First-principles data

compound; space group; system; theory; largest shift of a host atom [Å]
Ti2Al5; R-3m; neutral O interstitial, 28-atom cell; PBEsol; 0.076
BaNb₂V₂O₁₁; R3̄m; neutral Liᵢ defect, supercell of 32 atoms; PBE; 0.104
BN; Cmc21; neutral H interstitial, under +1.6% of biaxial strain in the (11-20) plane, 32-atom cell; PBEsol; 0.396
niobium(IV) selenide; P6₃/mmc; neutral Nbᵢ defect, supercell of 36 atoms; PBE+D3(BJ); 0.178